First-principles data

With r²SCAN's bands fitted to HSE06's (with spin-orbit coupling), we obtain for Ga8As7P in F-43m, No. 216 a HSE06+SOC band gap of the bands used of 1.33 eV.
Calculations on ZnIn2GeN4 in Pmn2_1, No. 31 (temperature: 900, bands: hse06, carriers: electrons, doping: 19) with r²SCAN's bands fitted to HSE06's (with spin-orbit coupling) yield a HSE06+SOC band gap of the bands used of 1.71 eV.
Calculations on In2TeSe4 in I4/m with r²SCAN's bands fitted to HSE06's (with spin-orbit coupling) yield a HSE06+SOC band gap of the bands used of 2.04 eV.
With r²SCAN's bands fitted to HSE06's (with spin-orbit coupling), we obtain for HgP2 in P6_3/mmc, No. 194 (temperature: 600, bands: hse06, carriers: holes, doping: 21) a HSE06+SOC band gap of the bands used of 0.35 eV.
With r²SCAN's bands fitted to HSE06's (with spin-orbit coupling), we obtain for Sr5P8 in C2/m, No. 12 a HSE06+SOC band gap of the bands used of 1.86 eV.
Calculations on cadmium metagermanate (CdGeO3) in C2/c, No. 15 with r²SCAN's bands fitted to HSE06's (with spin-orbit coupling) yield a HSE06+SOC band gap of the bands used of 3.26 eV.
With r²SCAN's bands fitted to HSE06's (with spin-orbit coupling), we obtain for rhombohedral Lu6MoO12 (temperature: 900, bands: hse06, carriers: electrons, doping: 19) a HSE06+SOC band gap of the bands used of 3.60 eV.
With r²SCAN's bands fitted to HSE06's (with spin-orbit coupling), we obtain for Bi3ScSe6 in P2_1/m, No. 11 a HSE06+SOC band gap of the bands used of 0.56 eV.